Simulation summary

Mg at the coincidence interface of Ru(0001) with bcc Ta(110), one solute atom per 0.76 nm², matched at 6:5 surface cells, rotated by 19.5°, Ta strained by 0.2% and -1.8% by r²SCAN (remark: not checked against measurements; an idealized interface, with no sites tried inside the Ta; the conductor would break within itself first) -> solute energy on the Ta cleavage surface minus that on a substitutional site in bulk Ru (negative means segregation) -1.20 eV
m-phase HfO2 (P21/c) containing aluminum at 9.38% and phosphorus at 9.38% of all cations, zero stress, one Hf26Al3P3O64 special quasirandom structure (SQS) by r²SCAN+rVV10 -> mass density ρ 8.913 g/cc, effective frequency of the polar phonons 344 cm-1
CH3NC(CH3)NC(a) → CH2NC(CH3)NC(a) + H(a) on the Co(0001) facet by r²SCAN+rVV10//rev-vdW-DF2 (remark: not checked against measurements) -> reaction energy with each species adsorbed separately -0.23 eV
amorphous In-Ga-Zn oxide (In:Ga:Zn = 2:3:1), O atom (bonded to 2 In, 1 Ga and 1 Zn; 3.32 Å from the defect) at interstitial H (charge -1; as a hydroxyl; nearest metals In at 2.3 Å, Ga at 2.5 Å, Ga at 2.6 Å, Ga at 2.7 Å and Zn at 3.0 Å) by LAK on r²SCAN geometries (remark: such values missed their lab check; a learned potential made the glass; metals trap two of the electrons, and in HSE06 such forms are almost never as stable as charge +1; includes a lasting rearrangement of the glass) -> ¹⁷O quadrupolar coupling constant C_Q 3.46 MHz
cubic La2O3, La-site Pb, 8a site, CN = 6 (O), d_avg = 2.45 Å by r²SCAN with HSE06 band edges (remark: spin-orbit coupling matters here, and is left out; r2SCAN misplaces the host's 4f levels; a charge may not be stable; the host's gap may be too narrow; this method missed its lab check) -> transition level ε(2−/−) measured from the VBM 4.49 eV, transition level ε(2−/−) measured down from the CBM 0.43 eV, transition level ε(3−/2−) measured from the VBM 4.60 eV, transition level ε(3−/2−) measured down from the CBM 0.33 eV
Si₂Ge≡Si• centre near the interface of SiO2 on Si0.5Ge0.5(001) pseudomorphically strained to Si, 0.8 Å into the Si0.5Ge0.5 from interface 2, total charge +1, reaction: Si-H + H on an anion → bare Si + H2 by r²SCAN (remark: one path at one site in one model; the reactants have a lower arrangement; only H's modes are counted; the same calculation in HSE06 missed its lab check) -> zero-point vibrational energy (ZPVE) correction to the forward barrier height, with H -0.116 eV, ZPE(TS) − ZPE(initial state), D isotope -0.082 eV, ΔZPE‡_rev (H) 0.013 eV, zero-point contribution to the barrier of the back reaction with deuterium 0.009 eV, zero-point energy correction to the reaction energy, with hydrogen -0.130 eV, reaction ZPE change, products minus reactants, with D -0.092 eV
gaseous Mn(OH)(hfac), name: (hexafluoroacetylacetonato)(hydroxo)manganese by B2GP-PLYP-D3(BJ)//ωB97X-D3(BJ) (remark: not checked against measurements; spin-contaminated; an electronic state is unsure) -> first vertical ionization energy 10.31 eV
oxygen vacancy near the SiO2/Si(110) interface, within a-SiO2, 2.6 Å beyond interface 2, first shell of 2 Si by HSE06 (remark: one site in one model; one charge is only metastable; its rebonding leaves an atom further out short of a bond; this method missed its lab check; includes rebonding) -> configuration-coordinate difference ΔQ between the +2 and 0 charge states 16.3 amu^½ Å
zircon-type ZrSiO4, defect pair of Si-site P and Si-site P, charge 0, Cs symmetry, local vibrational mode: the only one by r²SCAN (remark: its lab check passed, but had no case like this; the structure may be metastable in r2SCAN; may lie within the host's longitudinal optical band) -> ν_harm 1124 cm-1
surface reaction MoI4* + SiH3* → MoI3* + SiH3I* on the mixed Mo/Si-terminated (110) surface of tetragonal MoSi2 by harmonic transition-state theory on optB88-vdW//rev-vdW-DF2 (remark: the same calculation in rev-vdW-DF2 missed its lab check on barriers) -> log₁₀(k1/s⁻¹), forward step, per site with θ = 1 for each adsorbed reactant, T = 200 °C 7.2, log₁₀(k1/s⁻¹), forward step, per site with θ = 1 for each adsorbed reactant, T = 300 °C 8.1, log₁₀(k1/s⁻¹), forward step, per site with θ = 1 for each adsorbed reactant, T = 400 °C 8.8, 300 °C reverse rate constant per site at unit coverages, log10(k/s⁻¹) 10.4
interstitial oxygen near the Al2O3/Ge(001) heterointerface, 1.5 Å into the Ge from interface 2, the lower (001) face of Ge against Al2O3, bonded to 2 Ge at charge 0, bonded to 1 Al + 2 Ge at charge -2 by HSE06 (remark: one site in one model; shallow levels aren't counted) -> most stable charge state over the full Ge bandgap 0.00 e
m-HfO2, defect pair of Hf-site Nb and the F interstitial, charge +1, spin 1/2, about C1 symmetry, nucleus: Hf with 7 O at 2.05 to 2.26 Å, 3.01 Å from the atom with the most spin by HSE06 (remark: the isotropic part lacks core polarization) -> isotropic hyperfine coupling constant of ¹⁷⁷Hf -6.60 MHz, dipolar ¹⁷⁷Hf hyperfine coupling constant T (A∥ = a_iso + 2T) -0.28 MHz
RuCl2(CO)3 adsorbed on the Al-terminated RuAl(100) surface precovered with 14.9 Al atoms/nm², supercell area of 1.61 nm² by optB88-vdW//rev-vdW-DF2 (remark: the same calculation in rev-vdW-DF2 missed its lab check on clean surfaces; the surface itself rearranges; it may split as it lands; an adsorbed state may be short-lived; the layer is metastable; the clean surface's cell may differ in width) -> change in E_ads with respect to the pristine surface (positive = less strongly bound) 0.14 eV
the reaction Si2H6* → SiH3SiH2* + H* on Si-terminated tetragonal WSi2(112) precovered with 16.9 F per nm², 1.24 nm² cell by harmonic transition-state theory on RPBE//rev-vdW-DF2 (remark: the surface itself rearranges; the layer rearranges into a lower form than its reference; the layer has a lower arrangement that the search missed; counts from the reactant's rearranged layer; the top may be too high, as its layer is in a higher form than the reactant's; may include a further rebuilding of the surface; the reactant is unbound in this method, so this means little) -> log10(kf/s⁻¹) at 200 °C -11.5, log10(kf/s⁻¹) at 300 °C -7.5, log10(kf/s⁻¹) at 400 °C -4.6
near-interface Pt–H complex (Pt on the Si site) in Si4O5N2/Si(001), 3.4 angstroms inside the silicon from interface 1 by HSE06 (remark: one site in one model; this method missed its lab check) -> isotropic 195Pt hyperfine parameter at the most spin-polarized atom in charge state 0 205.6 MHz
baddeleyite (ZrO2), defect pair of Zr-site Al and O-site Cl, charge -1, spin 1/2, on the O site with 3 Zr at a mean 2.09 Å, about C1 symmetry, nucleus: Zr with 7 O at 2.03 to 2.33 Å, 3.96 Å from the atom with the most spin by DD-PBE0 on HSE06 geometries (remark: hardly checked against measurements for such a metal; much of the isotropic part may be the PAW potential's error; the isotropic part is numerically unsure by about 3 MHz; the orbital term is left out, and may be large; the isotropic part lacks core polarization) -> isotropic hyperfine parameter a for zirconium-91 6.01 MHz